{"formula": "Ni7RhPd2", "sg": "C2", "xc": "PBEsol", "magnetic moment per atom [μ_B/atom]": 0.63}
{"formula": "Y4ScAg5", "sg": "P4/mmm", "xc": "PET-OMAD-S (machine-learned potential)", "ΔEf [eV atom⁻¹]": -0.33}